WC predicts that a CuPt-ordered Ga₀.₅Al₀.₅As(112̄0) slab (4.1 Å film) (remark: doubtful: it includes the strain energy of another functional's geometry) has a γ_surf of 0.64 J/m^2.